{"formula": "NaYIr5Ag5", "sg": "Cmm2, #35", "xc": "DFT (PBEsol)", "V/N [Å³ per atom]": 18.3}
{"formula": "La3Ge7", "sg": "Cmmm", "xc": "PBE+D3(BJ)", "remark": "doubtful: it includes the strain energy of another functional's geometry", "heat of formation [eV atom⁻¹]": -0.62}